Computed values

Sc$_4$RuZnGa$_2$ in R$\bar{3}$m, #166 / r2SCAN meta-GGA / electron–phonon coupling constant λ 0.26 / percentage of the electron-phonon coupling constant λ from the three lowest branches 28 % / critical temperature for superconductivity 0.00 K / anisotropic T$_c$ 0.00 K / electronic specific heat coefficient γ including electron-phonon enhancement 10 mJ/(K² mol of formula units) / sum of the spin-up and spin-down DOS at the Fermi energy 0.43 per eV per atom
CdCl2-type nickel(IV) oxide, free holes / r2SCAN+U with spin–orbit coupling (remark: The undoped crystal's own electrons and holes change the coefficient by 10 μV/K or more up to 10¹⁸ per cm³ at 900 K, and the second set's often at heavier doping and lower temperature too. Those values hang on the gap, and on giving electrons and holes the same relaxation time. HSE06 gives these bands a gap of 2.56 eV) / thermopower at 300 K for a doping level of 1e+18 cm⁻³ 785 uV/K / thermopower at 300 K for a doping level of 1e+19 cm⁻³ 586 uV/K / thermopower at 300 K for a doping level of 1e+20 cm⁻³ 388 uV/K / thermopower at 300 K for a doping level of 1e+21 cm⁻³ 192 uV/K
rhombohedral diantimony triselenide, CB electrons / r2SCAN with spin–orbit coupling (remark: The undoped crystal's own electrons and holes change the coefficient by 10 μV/K or more up to 10¹⁸ per cm³ at 300 K, up to 10¹⁹ at 600 K and up to 10¹⁹ at 900 K, and the second set's often at heavier doping and lower temperature too. Those values, of which some even have their sign reversed, hang on the gap, and on giving electrons and holes the same relaxation time. r2SCAN usually makes a gap too narrow. HSE06 gives these bands a gap of 0.19 eV) / thermopower at 300 K for a doping level of 1e+18 cm⁻³ -186 uV/K / thermopower at 300 K for a doping level of 1e+19 cm⁻³ -95 uV/K / thermopower at 300 K for a doping level of 1e+20 cm⁻³ -55 uV/K
Cu$_2$HgGeTeSe$_3$ in Cm, #8, CB electrons / HSE06 with spin–orbit coupling / thermopower at 900 K for a doping level of 1e+18 cm⁻³ -225 uV/K / thermopower at 900 K for a doping level of 1e+19 cm⁻³ -225 uV/K / thermopower at 900 K for a doping level of 1e+20 cm⁻³ -111 uV/K
CaNiOTe in P21/m / r2SCAN meta-GGA / total magnetic moment per atom 0.00 μ_B/atom
Eu$_7$Cl$_2$F$_{12}$ in P$\bar{6}$, #174 / HSE06 hybrid DFT / high-frequency dielectric constant ε$_∞$ 2.79 / real part of the refractive index 1.67 / birefringence Δn 0.009 / reflectance R (hν < E$_g$) 0.063 / clamped-ion polarisability 30.0 Å³ per formula unit
Ca$_3$GaAs$_3$ in Pnma, #62 / r2SCAN meta-GGA / max. phonon frequency 267 cm^-1 / highest zone-centre LO frequency 267 cm^-1 / phonon band centre 155 cm^-1 / θ$_D$ (from mean phonon frequency) 298 K / maximum phonon gap width Δω$_{max}$ 0 cm^-1 / phonon zero-point energy E$_{ZP}$ 28.9 meV/atom
Rb$_3$FeO$_3$ in C2/m, #12 / r2SCAN+U / mean phonon frequency ⟨ω⟩ for Rb atoms 88 cm^-1 / mean phonon frequency ⟨ω⟩ for Fe atoms 260 cm^-1 / mean phonon frequency ⟨ω⟩ for O atoms 328 cm^-1
Y$_3$CuGeSe$_7$ in P6$_3$, #173, CB electrons / HSE06 with spin–orbit coupling / thermopower at 600 K for a doping level of 1e+18 cm⁻³ -564 uV/K / thermopower at 600 K for a doping level of 1e+19 cm⁻³ -367 uV/K / thermopower at 600 K for a doping level of 1e+20 cm⁻³ -185 uV/K / thermopower at 600 K for a doping level of 1e+21 cm⁻³ -47 uV/K
CoIn2SnO6 in R3, at 300 K / r2SCAN+U / median free path of the heat carriers 89 nm / κ-weighted median phonon speed 3.0 km s⁻¹ / median τ$_{ph}$ (heat carriers) 21 ps
tungstia (WO$_3$) in Pbcm, #57 / r2SCAN meta-GGA / cohesive energy with SOC 6.33 eV/atom; vs measured: WO3 (P21/c): cohesive energy = 2439.8 kJ/mol (standard enthalpy of atomisation at 298 K)
Sn$_3$Te$_4$ in R$\bar{3}$m, #166 / r2SCAN+rVV10 / max. phonon frequency 167 cm^-1 / phonon band centre 89 cm^-1 / θ$_D$ (from mean phonon frequency) 171 K / maximum phonon gap width Δω$_{max}$ 12 cm^-1 / phonon zero-point energy E$_{ZP}$ 16.5 meV/atom / specific heat at constant volume at 298 K 0.198 J/g·K